Ta5Ni4P4 in I4/m, r2SCAN structure by HSE06 + Boltzmann transport with a constant relaxation time (remark: the same calculation in r2SCAN missed its lab check on Hall coefficients for a constant mean free path) → 295 K ordinary Hall coeff. (low field, B along a, − for electrons, + for holes) 3.03 ×10⁻¹⁰ m³/C, ordinary part of the weak-field Hall coefficient at 295 K for H//c (RH < 0 if electron-like) -1.73 ×10⁻¹⁰ m³/C, directional mean of the ordinary Hall coefficient for ωcτ ≪ 1 at 295 K (RH < 0 for electrons) 1.44 ×10⁻¹⁰ m³/C
hydroxylated monoclinic ZrO2(-111), with 4.5 bridging OH per nm², carrying the product of O-H* + Ru(EtCp)2 → O-Ru(EtCp)* + EtCpH, reaction Ru(EtCp)* + H2 → RuH* + EtCpH, surface cell area 1.33 nm², p = 10 Pa by transition-state theory on r2SCAN+rVV10 (remark: not checked against measurements; the precursor's own reaction is doubtful) → −kB d ln k_des/d(1/T) of the gaseous product at 250 °C 2.81 eV, log10 of the prefactor of desorption of the gaseous product in s⁻¹ at 250 °C 19.1, decadic logarithm of the rate constant for release of the gaseous product from the surface in s⁻¹ at 250 °C -8.0
amorphous InGaZnO_x (In/Ga/Zn molar ratio 2/1/3), Zn atom (bonded to 4 O; 3.66 Å from the defect) at an O vacancy holding one H (charge -1; as H on metal; the missing O was bonded to 1 In and 2 Zn; nearest metals Zn at 1.9 Å, Zn at 2.2 Å, In at 2.4 Å, In at 2.8 Å and Zn at 3.1 Å) by r2SCAN (remark: not checked against measurements; a learned potential made the glass; it may ionize in a larger cell; metals trap two of the electrons, and in HSE06 such forms are almost never as stable as charge +1; without the cell's charged background, about 0.2 eV higher per unit of positive charge; with the core hole its sign may differ) → Zn 1s BE shift (initial state only) vs. mean Zn BE of the defect-free film 0.11 eV, Zn 1s binding energy shift without final-state effects, relative to the same atom in the absence of the defect 0.15 eV
Hf5Ge3 in P63/mcm, hexagonal, crystal structure from r2SCAN by r2SCAN+SOC → Sharvin conductance per unit area through the (0001) plane 0.386 ×10¹⁵ S/m², Sharvin conductance per unit area through the (10-10) plane 0.242 ×10¹⁵ S/m², Sharvin conductance per unit area through the (11-20) plane 0.239 ×10¹⁵ S/m², Sharvin conductance per unit area through the (10-11) plane 0.357 ×10¹⁵ S/m²
gaseous tetrachlorooxotungsten (WOCl4), O atom (bonded to W), isolated molecular species by PBEsol ΔSCF on r2SCAN+rVV10 geometries (remark: its lab check passed, but lacked some of these elements) → O 1s ionization potential (IP, relative to vacuum, aligned to one experimental line) 538.87 eV, O 1s core-level shift with respect to O bound to 2 H atoms in gaseous H2O -1.03 eV
gas-phase SnH⁺ production via e⁻ + SnH(SiH3) → SnH⁺ + SiH3 + 2e⁻ by ωB97M-V//ωB97X-D3(BJ) (remark: not checked against measurements) → thermochemical threshold at 0 K 9.46 eV
Cu interstitial in a-InGaZnO4, net charge +1, mean of the cells by r2SCAN (remark: a learned potential made the glass) → atoms-in-molecules charge of Cu in the pre-migration state 0.76 e, net magnetic moment (spin) before the hop 0 μB, shortest interatomic distance to Cu in the initial state of migration 1.85 Å, strain energy of the glass in the initial state of migration 1.01 eV
AlTa2C in P63/mmc, hexagonal, H_i migration by r2SCAN (remark: not checked against measurements) → migration barrier for 3D diffusion without ZPE correction 2.59 eV, Em (3D diffusion, with ZPE) 2.70 eV
In-for-Mo substitution in a freestanding 2H-phase MoSe2 monolayer by HSE06 (remark: a lower bound, as the guest's own compounds aren't counted; not checked against measurements) → E_form (neutral, Mo-rich, solid In reservoir) 4.50 eV, E_form (neutral, Se-rich, solid In reservoir) 2.19 eV
O (interstitial) at the CoSi2(111)∥Ti(0001) coincidence interface (CoSi2 termination: Si), one impurity atom per 0.86 nm², near-coincidence match of 7:12 surface cells, in-plane rotation 10.9°, misfit accommodated by straining the titanium -2.2% and -2.2% by r2SCAN (remark: not checked against measurements; an idealized interface, with no sites tried inside the Ti; the partner has distorted; the fracture surfaces are metastable; the host has moments that may be an artifact; the interface was relaxed in a higher electronic state; the conductor would break within itself first) → free-surface segregation energy from an interstitial site in bulk CoSi2 (negative if bound), solute on the CoSi2 fracture surface -1.55 eV
gaseous BMe3, name: trimethylborane by ωB97X-D3(BJ) → distance between the central B atom and a coordinating C atom 1.577 Å, ∠C–B–C 120 °
NiSi2 in Fm-3m, cubic, 0.2 atomic percent excess nickel by PBEsol + transition-state theory with r2SCAN vibrations (remark: the same calculation in r2SCAN missed its lab check on diffusion in compounds; which defect holds an off-stoichiometry is unsure; leaves out a mechanism that could be faster) → diffusion activation energy Q of Si for net transport, not tracer diffusion, at 300 °C 1.72 eV, log₁₀ of the Si diffusivity for net mass transport (not the tracer diffusivity) in cm²/s at 100 °C -26.1, log₁₀ of the Si diffusivity for net mass transport (not the tracer diffusivity) in cm²/s at 300 °C -18.0, log₁₀ of the Si diffusivity for net mass transport (not the tracer diffusivity) in cm²/s at 400 °C -15.7
monoclinic HfO2, H_i-N_i associate, ground-state configuration in each charge state by HSE06 (remark: the pair may not be bound; the supercell may bias an open shell's anisotropy; not checked against measurements) → Fermi level above EV at which the stable charge state changes between +3 and +2, for a hydrostatic volume change of -1.5% 1.811 eV, Fermi level above EV at which the stable charge state changes between +3 and +2, for a hydrostatic volume change of +1.5% 1.911 eV, thermodynamic transition level ε(+3/+2) relative to the valence band maximum under -2% biaxial strain in the (001) plane 1.936 eV, thermodynamic transition level ε(+3/+2) relative to the valence band maximum under +2% biaxial strain in the (001) plane 1.856 eV, ε(+3/+2) − E_VBM under [100] uniaxial stress at -1% strain 1.868 eV, ε(+3/+2) − E_VBM under [100] uniaxial stress at +1% strain 1.842 eV
CH2C(C)CHO* + O* → CH2C(C)CO* + OH* on Ru(10-15) by rev-vdW-DF2 (remark: this method missed its lab check) → activation energy relative to the separately adsorbed reactants 1.75 eV
an adlayer of C6H6 on Si/Ti-terminated C54-TiSi2(131) (axes a < b < c), 1.11 nm² cell by optB88-vdW//rev-vdW-DF2 (remark: not checked against measurements) → integral adsorption energy per adsorbate at 0.9 nm⁻² (negative if bound) -1.42 eV, integral adsorption energy per adsorbate at 1.8 nm⁻² (negative if bound) -1.16 eV, integral adsorption energy per adsorbate at 2.7 nm⁻² (negative if bound) -1.04 eV
gas-phase reaction WOCl4(NH3) → WOCl4 + NH3 by a collision-limit estimate on r2SCAN-D4//PBE0-D3(BJ) (remark: not checked against measurements) → upper-limit estimate of log10(k∞ / s⁻¹) at T = 200 °C 6.8, upper-limit estimate of log10(k∞ / s⁻¹) at T = 300 °C 8.5, upper-limit estimate of log10(k∞ / s⁻¹) at T = 400 °C 9.6